* Ba2CN2Br2 (010) surface (C2/m, no. 12), 11.5 Å slab: r²SCAN surface energy γ 0.36 J m⁻²